tetragonal FeGa₃ [#136] by PBEsol+DMFT => largest local d moment surviving at long times in the paramagnet 0.017 μ_B, max. d-shell μ_inst 1.639 μ_B
orthorhombic VCr₂Fe₆ [#71] by r2SCAN (remark: doubtful) => enthalpy of formation 0.07 eV/atom
tetragonal Pd₄CuAl₃ [#123], (110)-oriented surface, film 8.6 angstroms in thickness by r2SCAN+SOC (remark: doubtful: it includes the strain energy of another functional's geometry) => surface energy σ 1.40 J/m2
4Hc-TaSe₂, Cd_{Ta} (site 1 of 2), 1 out of 12 by HSE06+D3(BJ) => N(E) within ~0.4 eV of E_F 0.467 states/eV per atom
CeAgCd2 [Fm-3m], (110) surface, 5.0 Å film by HISS => net spin moment 0.26 μ_B/atom
orthorhombic Cu₂V₂O₇ [#43], (010)-oriented surface, film 15.2 angstroms in thickness by r2SCAN+D3(BJ) (remark: not the ground state) => maximum local spin moment 0.686 μ_B
monoclinic In₂Ga₄TeS₃Se₂ [#8] by PET-OMat-S+D3(BJ) (machine-learned potential) => enthalpy of formation -0.51 eV/atom
trigonal ordered Hf₀.₅Zr₀.₅C [#164], V_{Zr} (q = 0) (site 1 of 2), 36 atoms per supercell, pure elements as reference by HSE06 (remark: doubtful: it includes the strain energy of another functional's geometry) => defect formation energy 10.88 eV